Computed values

formula  symmetry  system  method  remark  (+3/+1) transition level above the valence band [eV]  (+3/+1) transition level below the conduction band [eV]  (+1/0) donor level above the valence band [eV]  (+1/0) donor level below the conduction band [eV]  (0/-1) acceptor level above the valence band [eV]  (0/-1) acceptor level below the conduction band [eV]
SrSi7N10  Pc, No. 7  V_N, on the 2a site, fractional coordinates 0.63, 0.13, 0.3  DD-RSH-CAM  further charges may be stable  2.10  4.23  3.69  2.65  3.96  2.37